Relaxed structures from a DFT study of Al on Hf's site next to Y on Hf's site in HfO2 (Pca21)

They can include metastable forms and reference structures, such as a clean host or a free molecule. Learned potentials proposed many of the starting structures, and made any amorphous part.

A periodic cell (AlHf46O96Y), relaxed in HSE06:
144
Lattice="-5.245 -10.0681 5.0615 -5.245 5.0341 -10.1229 5.245 -5.0341 -10.1229" pbc="T T T"
Hf -0.146 -1.171 -17.698
O -1.402 0.186 -16.478
O -1.383 -4.811 -16.447
O -0.699 -2.159 -15.887
O -3.686 -7.706 -15.801
Hf 0.191 -3.837 -15.178
Hf -2.45 -1.168 -15.186
Hf -2.42 -6.085 -15.145
Al -4.885 -9.116 -14.826
O -3.856 -5.225 -13.9
O -1.228 -4.822 -13.919
O -3.833 -0.195 -13.921
O -1.208 0.185 -13.933
O -1.927 -7.186 -13.395
O -4.547 -2.865 -13.384
O 0.709 -2.849 -13.374
O -1.925 -2.164 -13.36
O -4.541 -7.971 -13.301
Hf 2.465 -3.874 -12.662
Hf -0.174 -1.169 -12.654
Hf -2.806 1.177 -12.65
Hf -2.758 -8.864 -12.587
Hf -5.406 -6.252 -12.639
Hf -0.171 -6.198 -12.638
Hf -2.809 -3.839 -12.623
O 3.696 -4.984 -11.494
O -4.043 -5.227 -11.374
O 1.153 -5.181 -11.376
O -1.431 -4.839 -11.384
O -4.031 -0.197 -11.386
O -1.422 0.178 -11.392
O -4.018 -10.263 -11.332
O -1.405 -9.887 -11.339
O -0.724 -7.209 -10.865
O -5.95 -2.187 -10.873
O -3.322 -7.882 -10.805
O -5.962 -7.23 -10.849
O -3.328 -2.861 -10.839
O 2.042 -2.847 -10.835
O -0.68 -2.169 -10.844
O -3.325 2.174 -10.85
Hf -2.443 -11.253 -10.083
Hf -5.062 -8.891 -10.105
Hf 0.179 -8.872 -10.134
Hf -2.448 -6.192 -10.101
Hf 2.807 -6.195 -10.129
Hf -5.087 -3.869 -10.112
Hf 0.182 -3.846 -10.108
Hf -2.455 -1.173 -10.123
Hf -5.072 1.177 -10.13
O 4.152 -4.846 -8.953
O 1.455 -5.185 -8.851
O -6.407 -4.913 -8.882
O -1.174 -4.849 -8.859
O -3.841 -0.2 -8.854
O -1.226 0.179 -8.857
O -6.458 0.265 -8.86
O -3.815 -10.256 -8.815
O -1.19 -9.855 -8.832
O -3.806 -5.21 -8.842
O -7.123 -2.064 -8.387
O -1.873 -12.232 -8.255
O -4.511 -7.911 -8.287
O 0.735 -7.86 -8.336
O -7.155 -7.224 -8.31
O -1.906 -7.214 -8.305
O 3.338 -7.151 -8.271
O -4.549 -2.864 -8.306
O 0.75 -2.816 -8.341
O -1.91 -2.191 -8.33
O -4.523 2.181 -8.312
Hf -0.085 -11.22 -7.675
Hf -2.772 -8.907 -7.555
Hf 2.471 -8.849 -7.597
Hf -5.412 -6.224 -7.577
Hf -0.16 -6.204 -7.583
Hf -2.801 -3.852 -7.573
Hf 2.483 -3.851 -7.595
Y -8.037 -3.847 -7.558
Hf -5.44 -1.163 -7.614
Hf -0.194 -1.18 -7.571
Hf -2.799 1.166 -7.586
O -4.061 -10.25 -6.297
O 1.233 -10.229 -6.339
O -1.395 -10.119 -6.289
O -4.02 -5.243 -6.317
O 1.213 -5.22 -6.321
O -6.614 -4.918 -6.252
O -1.412 -4.862 -6.325
O -4.049 -0.192 -6.314
O -1.425 0.166 -6.337
O -9.374 -5.177 -6.136
O 0.1 -12.62 -5.783
O -3.302 -7.938 -5.756
O 1.92 -7.897 -5.764
O -0.727 -7.272 -5.825
O -5.956 -7.239 -5.787
O 1.915 -2.859 -5.799
O -3.392 -2.845 -5.795
O -6.149 -2.258 -5.84
O -0.735 -2.2 -5.81
O -3.32 2.169 -5.767
Hf -2.456 -6.211 -5.058
Hf -5.097 -3.885 -5.055
Hf -2.583 -11.191 -4.962
Hf -5.106 -8.879 -5.049
Hf 0.166 -8.906 -5.04
Hf -7.709 -6.219 -5.035
Hf 0.174 -3.847 -5.037
Hf -2.461 -1.179 -5.046
O -3.869 -10.233 -3.767
O -1.23 -9.889 -3.79
O -3.834 -5.213 -3.803
O -1.213 -4.863 -3.811
O -3.857 -0.198 -3.791
O -1.234 0.208 -3.823
O -9.022 -5.216 -3.71
O -6.451 -4.839 -3.746
O -1.88 -12.254 -3.304
O -4.538 -7.885 -3.257
O -7.153 -7.226 -3.253
O -1.908 -7.207 -3.267
O -4.552 -2.846 -3.268
O -1.9 -2.19 -3.29
O 0.692 -2.878 -3.228
Hf -2.783 -8.869 -2.507
Hf -5.418 -6.215 -2.509
Hf -0.17 -6.203 -2.531
Hf -2.791 -3.844 -2.538
Hf -0.17 -1.124 -2.47
O -4.032 -10.259 -1.271
O -1.418 -9.897 -1.265
O -4.042 -5.203 -1.271
O -1.409 -4.852 -1.282
O -3.325 -7.882 -0.76
O -3.342 -2.835 -0.751
O -5.974 -7.22 -0.735
O -0.724 -2.213 -0.711
Hf -2.465 -11.24 0.024
Hf -5.077 -8.907 -0.004
Hf -2.445 -6.207 -0.011
O -3.908 -10.329 1.265
O -3.829 -5.176 1.252
O -4.537 -7.807 1.648

A periodic cell (AlHf46O96Y, charge -2), relaxed in HSE06:
144
Lattice="-5.245 -10.0681 5.0615 -5.245 5.0341 -10.1229 5.245 -5.0341 -10.1229" pbc="T T T"
Hf -0.159 -1.101 -17.785
O -1.386 0.212 -16.492
O -1.39 -4.834 -16.444
O -0.703 -2.151 -15.931
Hf -2.475 -6.219 -15.181
Hf 0.154 -3.844 -15.194
Hf -2.436 -1.15 -15.199
Al -4.975 -8.661 -14.832
O -3.844 -5.225 -13.881
O -1.234 -4.848 -13.919
O -3.837 -0.198 -13.921
O -1.213 0.197 -13.94
O -1.931 -7.201 -13.357
O 0.65 -2.882 -13.378
O -1.934 -2.162 -13.383
O -4.547 -2.867 -13.349
O -4.539 -7.871 -13.242
Hf 2.432 -3.885 -12.668
Hf -0.17 -1.173 -12.664
Hf -2.803 1.18 -12.65
Hf -2.766 -8.898 -12.633
Hf -5.416 -6.171 -12.61
Hf -0.184 -6.211 -12.649
Hf -2.792 -3.852 -12.639
O 3.713 -4.985 -11.526
O -4.014 -10.261 -11.411
O -1.39 -9.891 -11.391
O -4.031 -5.215 -11.354
O 1.147 -5.212 -11.385
O -1.432 -4.85 -11.377
O -4.033 -0.199 -11.389
O -1.408 0.181 -11.41
O 1.894 -2.866 -10.855
O -0.72 -2.17 -10.853
O -3.298 -7.914 -10.798
O -5.918 -7.181 -10.781
O -0.71 -7.211 -10.827
O -3.332 -2.859 -10.829
O -5.941 -2.162 -10.812
O -3.299 2.131 -10.813
Hf 2.806 -6.174 -10.151
Hf -2.434 -11.256 -10.103
Hf -5.051 -8.893 -10.123
Hf 0.172 -8.906 -10.091
Hf -2.446 -6.218 -10.093
Hf -5.083 -3.856 -10.094
Hf 0.161 -3.852 -10.125
Hf -2.457 -1.162 -10.128
Hf -5.069 1.177 -10.121
O 4.103 -4.729 -8.963
O -3.856 -10.276 -8.869
O -1.268 -9.829 -8.871
O 1.426 -5.206 -8.865
O -3.832 -0.184 -8.852
O -1.217 0.197 -8.885
O -3.834 -5.217 -8.84
O -6.467 -4.851 -8.835
O -1.207 -4.844 -8.848
O -6.431 0.2 -8.842
O -1.977 -12.297 -8.355
O -4.525 -7.909 -8.299
O 0.714 -7.874 -8.298
O -7.158 -7.211 -8.295
O -1.92 -7.186 -8.268
O 3.342 -7.141 -8.312
O -4.542 -2.862 -8.296
O 0.71 -2.856 -8.323
O -7.182 -2.167 -8.263
O -1.917 -2.174 -8.328
O -4.533 2.215 -8.335
Hf -2.767 -8.93 -7.583
Hf 2.476 -8.856 -7.575
Hf -5.413 -6.22 -7.58
Hf -0.162 -6.201 -7.577
Hf -2.79 -3.856 -7.581
Hf 2.464 -3.849 -7.604
Hf -5.429 -1.175 -7.577
Hf -0.171 -1.164 -7.617
Hf -2.802 1.193 -7.595
Y -0.12 -11.338 -7.493
Hf -8.102 -3.912 -7.549
O -9.198 -5.331 -6.383
O -1.413 0.175 -6.372
O -4.036 -10.255 -6.348
O 1.301 -10.184 -6.255
O -4.02 -5.229 -6.32
O 1.22 -5.198 -6.332
O -6.621 -4.831 -6.307
O -1.407 -4.838 -6.317
O -4.036 -0.185 -6.331
O -1.426 -9.888 -6.247
O -3.323 -7.893 -5.772
O 1.91 -7.842 -5.777
O -5.955 -7.202 -5.781
O -0.696 -7.197 -5.769
O -3.342 -2.859 -5.793
O 1.93 -2.879 -5.752
O -5.978 -2.173 -5.762
O -0.7 -2.177 -5.814
O -3.336 2.163 -5.785
O -8.686 -2.891 -5.707
O -0.719 -12.378 -5.503
Hf -5.065 -8.896 -5.083
Hf -7.732 -6.178 -5.08
Hf -2.449 -6.211 -5.056
Hf -5.077 -3.866 -5.058
Hf -2.444 -1.171 -5.071
Hf -2.408 -11.305 -5.015
Hf 0.174 -8.891 -5.041
Hf 0.169 -3.845 -5.04
O -9.103 -5.101 -3.852
O -1.212 0.166 -3.86
O -3.846 -10.258 -3.817
O -1.209 -9.859 -3.757
O -3.835 -5.219 -3.793
O -1.21 -4.862 -3.791
O -6.46 -4.845 -3.792
O -3.852 -0.21 -3.806
O -4.546 -7.902 -3.263
O -1.912 -2.215 -3.309
O -7.185 -7.178 -3.237
O -1.918 -7.207 -3.248
O -4.556 -2.867 -3.247
O 0.693 -2.885 -3.224
O -1.965 -12.166 -3.11
Hf -2.794 -8.903 -2.545
Hf -5.417 -6.213 -2.528
Hf -0.177 -6.209 -2.519
Hf -2.796 -3.849 -2.517
Hf -0.172 -1.143 -2.506
O -4.018 -10.269 -1.296
O -4.04 -5.226 -1.257
O -1.421 -4.857 -1.256
O -1.406 -9.854 -1.237
O -3.317 -7.886 -0.763
O -5.949 -7.222 -0.734
O -3.335 -2.835 -0.741
O -0.704 -2.2 -0.72
Hf -2.443 -11.251 0.004
Hf -5.055 -8.916 -0.023
Hf -2.461 -6.217 0.028
O -3.842 -10.322 1.226
O -3.766 -5.142 1.251
O -4.475 -8.011 1.714

A periodic cell (AlHf46O96Y), relaxed in DD-r2SCAN (21.2% exact exchange):
144
Lattice="-5.2256 -10.0338 5.043 -5.2256 5.0169 -10.086 5.2256 -5.0169 -10.086" pbc="T T T"
Hf -0.144 -1.167 -17.634
O -1.37 -4.793 -16.387
O -1.387 0.19 -16.417
O -0.689 -2.147 -15.817
O -3.686 -7.684 -15.726
Hf -2.413 -6.065 -15.092
Hf 0.19 -3.828 -15.122
Hf -2.441 -1.165 -15.131
Al -4.871 -9.083 -14.771
O -3.849 -5.215 -13.851
O -1.23 -4.803 -13.869
O -3.825 -0.202 -13.871
O -1.211 0.188 -13.882
O -1.926 -7.158 -13.338
O -4.535 -2.864 -13.324
O 0.7 -2.849 -13.312
O -1.923 -2.152 -13.3
O -4.53 -7.951 -13.241
Hf -5.384 -6.23 -12.591
Hf -0.169 -6.178 -12.592
Hf 2.458 -3.864 -12.615
Hf -2.797 -3.829 -12.577
Hf -0.172 -1.165 -12.608
Hf -2.793 1.169 -12.605
Hf -2.747 -8.839 -12.541
O 3.69 -4.963 -11.449
O -1.408 0.181 -11.351
O -3.994 -10.237 -11.293
O -1.391 -9.85 -11.299
O -4.019 -5.217 -11.333
O 1.156 -5.171 -11.334
O -1.417 -4.818 -11.343
O -4.007 -0.204 -11.346
O -3.302 -7.865 -10.754
O -5.932 -7.199 -10.796
O -0.715 -7.179 -10.815
O -3.309 -2.86 -10.788
O 2.039 -2.848 -10.782
O -5.921 -2.173 -10.822
O -0.671 -2.156 -10.793
O -3.307 2.159 -10.801
Hf -5.043 -8.865 -10.069
Hf 0.179 -8.846 -10.097
Hf -2.439 -6.171 -10.064
Hf 2.796 -6.173 -10.092
Hf -5.068 -3.859 -10.075
Hf 0.182 -3.837 -10.072
Hf -2.445 -1.169 -10.086
Hf -5.052 1.169 -10.095
Hf -2.433 -11.215 -10.047
O 4.129 -4.823 -8.919
O -3.807 -10.229 -8.785
O -1.192 -9.819 -8.8
O -3.798 -5.2 -8.809
O 1.441 -5.176 -8.819
O -6.387 -4.893 -8.849
O -1.178 -4.828 -8.827
O -3.832 -0.206 -8.822
O -1.227 0.182 -8.825
O -6.44 0.27 -8.83
O 0.727 -7.842 -8.295
O -7.133 -7.195 -8.268
O -1.904 -7.185 -8.263
O -4.538 -2.863 -8.265
O 0.742 -2.819 -8.298
O -1.908 -2.179 -8.288
O -7.104 -2.047 -8.347
O -4.511 2.166 -8.271
O -1.874 -12.184 -8.213
O -4.5 -7.894 -8.246
O 3.32 -7.121 -8.228
Hf -0.085 -11.184 -7.645
Hf 2.463 -8.823 -7.571
Hf -0.158 -6.181 -7.557
Hf 2.477 -3.845 -7.569
Hf -5.418 -1.158 -7.588
Hf -2.786 1.158 -7.557
Hf -2.76 -8.881 -7.528
Hf -5.39 -6.203 -7.549
Y -8.006 -3.833 -7.527
Hf -2.789 -3.843 -7.546
Hf -0.191 -1.178 -7.545
O -4.036 -10.223 -6.277
O 1.236 -10.202 -6.317
O -1.38 -10.076 -6.265
O -3.997 -5.232 -6.295
O 1.218 -5.211 -6.3
O -1.398 -4.841 -6.302
O -4.027 -0.2 -6.291
O -1.412 0.169 -6.314
O -6.583 -4.903 -6.228
O -9.338 -5.161 -6.114
O 0.078 -12.57 -5.751
O -5.926 -7.21 -5.752
O -0.717 -7.24 -5.792
O 1.916 -2.86 -5.767
O -3.373 -2.843 -5.763
O -6.128 -2.253 -5.814
O -0.725 -2.187 -5.779
O -3.282 -7.92 -5.723
O 1.92 -7.882 -5.73
O -3.301 2.152 -5.734
Hf -5.085 -8.855 -5.031
Hf 0.165 -8.88 -5.023
Hf -7.681 -6.199 -5.015
Hf -2.446 -6.191 -5.04
Hf -5.078 -3.876 -5.036
Hf 0.174 -3.838 -5.02
Hf -2.45 -1.175 -5.028
Hf -2.567 -11.156 -4.947
O -3.858 -10.209 -3.756
O -1.23 -9.852 -3.776
O -3.827 -5.205 -3.789
O -1.215 -4.843 -3.797
O -3.848 -0.205 -3.777
O -1.235 0.211 -3.81
O -8.996 -5.202 -3.698
O -6.434 -4.819 -3.733
O -1.878 -12.207 -3.279
O -1.898 -2.178 -3.267
O -4.526 -7.87 -3.233
O -7.132 -7.196 -3.229
O -1.906 -7.177 -3.243
O 0.684 -2.878 -3.205
O -4.541 -2.845 -3.246
Hf -2.771 -8.844 -2.499
Hf -5.396 -6.195 -2.5
Hf -0.167 -6.182 -2.522
Hf -2.779 -3.835 -2.53
Hf -0.168 -1.121 -2.46
O -4.008 -10.233 -1.268
O -1.404 -9.859 -1.261
O -4.019 -5.193 -1.268
O -1.396 -4.831 -1.279
O -3.305 -7.865 -0.746
O -5.945 -7.191 -0.722
O -3.324 -2.834 -0.739
O -0.715 -2.201 -0.696
Hf -2.454 -11.202 0.024
Hf -5.057 -8.881 -0.006
Hf -2.436 -6.185 -0.013
O -3.82 -5.164 1.245
O -3.898 -10.301 1.26
O -4.529 -7.789 1.653

A periodic cell (AlHf46O96Y, charge -2), relaxed in DD-r2SCAN (21.2% exact exchange):
144
Lattice="-5.2256 -10.0338 5.043 -5.2256 5.0169 -10.086 5.2256 -5.0169 -10.086" pbc="T T T"
Hf -0.156 -1.097 -17.717
O -1.376 -4.813 -16.382
O -1.371 0.218 -16.428
O -0.692 -2.137 -15.859
Hf -2.465 -6.199 -15.123
Hf 0.155 -3.833 -15.134
Hf -2.426 -1.143 -15.14
Al -4.962 -8.63 -14.767
O -1.236 -4.827 -13.867
O -3.829 -0.203 -13.868
O -1.215 0.203 -13.886
O -3.836 -5.214 -13.829
O -1.929 -7.171 -13.294
O -4.535 -2.865 -13.285
O 0.643 -2.881 -13.313
O -1.931 -2.148 -13.319
O -4.528 -7.853 -13.177
Hf -2.753 -8.871 -12.585
Hf -0.18 -6.188 -12.6
Hf -5.395 -6.148 -12.563
Hf 2.428 -3.874 -12.619
Hf -2.78 -3.842 -12.591
Hf -0.166 -1.168 -12.614
Hf -2.79 1.174 -12.601
O 3.715 -4.956 -11.475
O -3.989 -10.233 -11.368
O -1.393 0.186 -11.365
O -1.375 -9.85 -11.348
O -4.007 -5.203 -11.312
O 1.155 -5.2 -11.341
O -1.417 -4.828 -11.335
O -4.009 -0.205 -11.346
O -0.699 -7.178 -10.773
O -3.312 -2.857 -10.775
O 1.895 -2.863 -10.8
O -0.709 -2.155 -10.797
O -5.911 -2.147 -10.758
O -3.277 2.113 -10.756
O -3.278 -7.896 -10.744
O -5.888 -7.149 -10.727
Hf -2.424 -11.215 -10.064
Hf -5.032 -8.865 -10.084
Hf 0.174 -8.876 -10.052
Hf -2.437 -6.195 -10.054
Hf 2.799 -6.149 -10.111
Hf -5.064 -3.845 -10.055
Hf 0.162 -3.842 -10.086
Hf -2.447 -1.157 -10.088
Hf -5.05 1.17 -10.082
O 4.08 -4.704 -8.924
O -3.848 -10.246 -8.835
O -1.269 -9.788 -8.838
O -3.827 -5.205 -8.807
O 1.414 -5.194 -8.831
O -6.451 -4.828 -8.801
O -1.209 -4.822 -8.814
O -3.825 -0.19 -8.817
O -6.413 0.204 -8.808
O -1.22 0.202 -8.849
O -1.978 -12.245 -8.31
O -4.514 -7.889 -8.253
O 0.707 -7.854 -8.253
O -7.136 -7.18 -8.252
O 3.325 -7.109 -8.268
O -4.531 -2.861 -8.251
O 0.701 -2.854 -8.277
O -1.915 -2.159 -8.282
O -4.521 2.2 -8.29
O -1.918 -7.153 -8.223
O -7.162 -2.153 -8.218
Hf -2.755 -8.9 -7.553
Hf -5.392 -6.197 -7.55
Hf -2.778 -3.845 -7.551
Hf 2.457 -3.837 -7.575
Hf -0.169 -1.16 -7.586
Hf -2.79 1.186 -7.565
Y -0.115 -11.299 -7.464
Hf 2.47 -8.828 -7.544
Hf -0.158 -6.176 -7.547
Hf -8.069 -3.904 -7.519
Hf -5.407 -1.17 -7.548
O -9.148 -5.329 -6.365
O -4.01 -10.228 -6.321
O -3.995 -5.218 -6.296
O 1.226 -5.186 -6.307
O -6.587 -4.809 -6.282
O -1.392 -4.815 -6.292
O -4.013 -0.191 -6.305
O -1.399 0.18 -6.346
O 1.305 -10.152 -6.23
O -1.413 -9.846 -6.223
O -3.322 -2.857 -5.758
O -0.689 -2.162 -5.777
O -3.304 -7.874 -5.735
O 1.911 -7.822 -5.74
O -5.926 -7.17 -5.745
O -0.685 -7.164 -5.733
O -8.653 -2.891 -5.672
O 1.931 -2.878 -5.715
O -5.949 -2.161 -5.727
O -3.316 2.148 -5.75
O -0.71 -12.325 -5.463
Hf -5.047 -8.868 -5.062
Hf -7.701 -6.157 -5.057
Hf -2.435 -1.165 -5.05
Hf -2.402 -11.26 -4.995
Hf 0.175 -8.862 -5.021
Hf -2.439 -6.187 -5.036
Hf -5.056 -3.855 -5.037
Hf 0.169 -3.834 -5.019
O -3.838 -10.228 -3.801
O -3.826 -5.207 -3.777
O -9.077 -5.087 -3.84
O -6.441 -4.824 -3.777
O -1.212 -4.839 -3.775
O -3.844 -0.215 -3.79
O -1.217 0.173 -3.843
O -1.212 -9.819 -3.743
O -1.908 -2.199 -3.282
O -4.535 -7.882 -3.237
O -1.915 -7.175 -3.222
O -7.164 -7.146 -3.208
O -4.543 -2.865 -3.22
O 0.685 -2.884 -3.196
O -1.965 -12.116 -3.084
Hf -2.782 -8.873 -2.533
Hf -5.394 -6.19 -2.516
Hf -0.174 -6.186 -2.508
Hf -2.782 -3.838 -2.505
Hf -0.17 -1.138 -2.496
O -3.994 -10.24 -1.291
O -4.014 -5.213 -1.25
O -1.391 -9.815 -1.232
O -1.406 -4.835 -1.249
O -3.298 -7.866 -0.746
O -5.92 -7.189 -0.716
O -3.314 -2.831 -0.724
O -0.694 -2.184 -0.702
Hf -2.434 -11.211 0.004
Hf -5.036 -8.889 -0.022
Hf -2.451 -6.194 0.03
O -3.836 -10.296 1.22
O -3.756 -5.129 1.249
O -4.464 -7.996 1.719

A periodic cell (AlHf46O96Y), relaxed in r2SCAN:
144
Lattice="-5.2462 -10.0603 5.0588 -5.2462 5.0301 -10.1176 5.2462 -5.0301 -10.1176" pbc="T T T"
Hf -0.145 -1.17 -17.692
O -1.397 0.192 -16.468
O -1.377 -4.8 -16.439
O -3.317 -2.871 -15.865
O -0.689 -2.152 -15.865
O -3.692 -7.708 -15.767
Hf 0.193 -3.837 -15.172
Hf -2.449 -1.168 -15.181
Hf -2.419 -6.075 -15.141
Al -4.886 -9.103 -14.818
O -3.86 -5.231 -13.891
O -1.23 -4.813 -13.911
O -3.836 -0.205 -13.913
O -1.211 0.191 -13.924
O -1.935 -7.177 -13.379
O -4.556 -2.871 -13.365
O 0.702 -2.856 -13.353
O -4.55 -7.97 -13.274
O -1.932 -2.158 -13.341
Hf 2.468 -3.872 -12.657
Hf -0.172 -1.168 -12.65
Hf -2.756 -8.86 -12.58
Hf -5.406 -6.245 -12.632
Hf -0.17 -6.194 -12.634
Hf -2.809 -3.838 -12.618
Hf -2.806 1.171 -12.648
O 3.7 -4.977 -11.485
O -4.039 -5.232 -11.365
O 1.156 -5.186 -11.367
O -1.427 -4.829 -11.378
O -4.027 -0.207 -11.38
O -1.418 0.183 -11.386
O -4.014 -10.266 -11.327
O -1.401 -9.875 -11.332
O -5.942 -2.179 -10.855
O -3.312 -7.886 -10.784
O -5.953 -7.217 -10.827
O -0.715 -7.198 -10.848
O -3.32 -2.867 -10.821
O 2.052 -2.855 -10.815
O -0.672 -2.163 -10.826
O -3.318 2.164 -10.834
Hf -2.442 -11.244 -10.08
Hf -5.062 -8.888 -10.103
Hf 0.18 -8.87 -10.132
Hf -2.448 -6.187 -10.098
Hf 2.806 -6.191 -10.126
Hf -5.088 -3.869 -10.109
Hf 0.183 -3.846 -10.105
Hf -2.454 -1.172 -10.121
Hf -5.072 1.172 -10.13
O -6.409 -4.905 -8.875
O -1.178 -4.839 -8.854
O 4.149 -4.836 -8.948
O -1.227 0.184 -8.851
O -6.461 0.274 -8.857
O -3.818 -10.257 -8.811
O -1.192 -9.842 -8.826
O -3.809 -5.215 -8.834
O 1.451 -5.192 -8.845
O -3.843 -0.208 -8.848
O -7.135 -2.051 -8.373
O -4.519 -7.914 -8.271
O 0.729 -7.862 -8.321
O -7.164 -7.214 -8.292
O -1.914 -7.203 -8.287
O 3.332 -7.14 -8.253
O -4.559 -2.87 -8.29
O 0.742 -2.827 -8.321
O -1.919 -2.185 -8.314
O -4.53 2.173 -8.297
O -1.882 -12.217 -8.24
Hf -0.085 -11.213 -7.671
Hf -2.77 -8.904 -7.554
Hf 2.472 -8.846 -7.597
Hf -5.412 -6.221 -7.575
Hf -0.159 -6.198 -7.583
Hf -2.802 -3.852 -7.571
Hf 2.486 -3.855 -7.595
Y -8.04 -3.846 -7.554
Hf -5.441 -1.159 -7.615
Hf -0.193 -1.182 -7.571
Hf -2.798 1.161 -7.584
O -4.056 -10.253 -6.296
O 1.239 -10.231 -6.335
O -1.388 -10.1 -6.284
O -4.018 -5.249 -6.312
O 1.218 -5.227 -6.317
O -1.409 -4.851 -6.321
O -4.048 -0.203 -6.308
O -1.423 0.171 -6.333
O -6.614 -4.914 -6.245
O -9.379 -5.178 -6.135
O 0.062 -12.598 -5.769
O -0.717 -7.259 -5.809
O -5.947 -7.23 -5.77
O -3.386 -2.851 -5.78
O 1.925 -2.867 -5.784
O -6.153 -2.259 -5.83
O -0.726 -2.194 -5.796
O -3.311 2.158 -5.752
O -3.292 -7.942 -5.741
Hf -5.105 -8.879 -5.05
Hf -2.456 -6.207 -5.058
Hf -5.097 -3.887 -5.054
Hf -2.575 -11.184 -4.964
Hf 0.167 -8.904 -5.041
Hf -7.711 -6.217 -5.033
Hf 0.175 -3.848 -5.039
Hf -2.46 -1.178 -5.045
O -3.869 -10.238 -3.767
O -1.23 -9.876 -3.786
O -3.837 -5.22 -3.8
O -1.215 -4.856 -3.809
O -3.858 -0.207 -3.786
O -1.235 0.212 -3.82
O -9.026 -5.214 -3.71
O -6.454 -4.831 -3.741
O -1.887 -12.24 -3.288
O -1.916 -7.196 -3.252
O -4.56 -2.852 -3.255
O -1.907 -2.185 -3.278
O -4.546 -7.891 -3.243
O -7.163 -7.216 -3.239
O 0.684 -2.886 -3.214
Hf -2.783 -8.867 -2.51
Hf -5.418 -6.212 -2.511
Hf -0.168 -6.198 -2.533
Hf -2.79 -3.845 -2.541
Hf -0.168 -1.124 -2.471
O -4.029 -10.262 -1.271
O -1.415 -9.883 -1.262
O -4.039 -5.209 -1.27
O -1.405 -4.843 -1.282
O -3.316 -7.887 -0.748
O -5.967 -7.211 -0.725
O -3.334 -2.843 -0.741
O -0.717 -2.208 -0.698
Hf -2.464 -11.231 0.021
Hf -5.078 -8.905 -0.01
Hf -2.444 -6.202 -0.016
O -3.831 -5.179 1.249
O -3.911 -10.333 1.263
O -4.551 -7.811 1.657
